crystal  space group  method  remark  ΔH_mix relative to Ti6Ge2Pt (P-62m) and Ti6Sn2Pt (P-62m) [meV per atom]
Ti6SnGePt  P-6, #174  LAK  doubtful: it includes the strain energy of another functional's geometry  -6.999